With TASK, we obtain for interstitial H near the interface of amorphous HfO2 on amorphous InGa3Zn2O8 (0.9 Å into the amorphous InGa3Zn2O8 from interface 1, bonded to 1 O at charge +1, bonded to 1 O at charge -1) (remark: one site in one model; a metastable level in HSE06; the glass itself may hold the carrier; includes a wider rearrangement of the stack; the H stays a proton, with its electrons on the stack's own atoms; the same calculation in HSE06 missed its lab check) an ε(0/-1) − E_VBM, a-InGa3Zn2O8 of 2.06 eV.
Calculations on O vacancy with 2 added H atoms near the amorphous Al2O3/amorphous InGa3Zn2O8 interface (at a depth of 0.7 Å in amorphous Al2O3 from interface 1) with HSE06 hybrid DFT (remark: one site in one model; one charge is only metastable; includes a wider rearrangement of the stack; this method missed its lab check) yield an ε(+2/+1) − E_VBM, a-InGa3Zn2O8 of 5.04 eV.